Computed values

compound; space group; case; method; ionization potential [eV]
ordered Ge0.5Si0.5O2(100) surface; Cmmm, No. 65; 15.3 Å slab; PBEsol; 7.97